Formula & Symmetry & Case & Functional & Remark & E$_{vac}$ − E$_F$ [eV] & experiment \\
\hline
MoPtPd & - & (110) film, about 11 Å thick (on the ordered crystal's own axes), with Ni for the outermost Pd & HSEsol & - & 5.2 & - \\
B$_2$CoFeLa(100) surface & I$\bar{4}$m2, no. 119 & d$_{slab}$ = 5.4 Å & r2SCAN & - & 3.9 & - \\
Ag$_2$GeSr$_2$(010) surface & C2/c, no. 15 & d$_{slab}$ = 11.9 Å & HSE06 & - & 3.0 & - \\
PtRb$_2$Te$_2$(100) surface & Immm, no. 71 & d$_{slab}$ = 8.0 Å & HSE06 & - & 3.4 & - \\
Co2Pt & Pnma & (100) surface, 5.1 Å film & LDA & - & 4.9 & - \\
AgIn5 & - & (110) film, about 9 Å thick & HSE06 & - & 4.0 & - \\
AuPt$_2$Zn$_6$(100) surface & C2/m, no. 12 & d$_{slab}$ = 8.1 Å & BEEF-vdW & - & 4.6 & - \\
hexagonal close-packed Ni(10$\bar{1}$1) surface & - & d$_{slab}$ = 9.4 Å & vdW-DF2 & - & 4.6 & Ni (Fm-3m): work function = 5.15 eV (clean metal electrode) \\
FeGeY(100) surface & I4/mmm, no. 139 & d$_{slab}$ = 6.0 Å & r2SCAN & doubtful & 3.6 & - \\
AlCu$_6$Zn$_5$(010) surface & Cmmm, no. 65 & d$_{slab}$ = 6.3 Å & r2SCAN+rVV10 & - & 4.8 & - \\
HfSi$_2$ & - & film, in (0001) orientation,, thickness ≈ 11 Å & PBEsol & - & 3.6 & - \\
AuNi$_2$Sn$_4$(10$\bar{1}$1) surface & R$\bar{3}$m, no. 166 & d$_{slab}$ = 3.6 Å & SG4 & - & 4.1 & - \\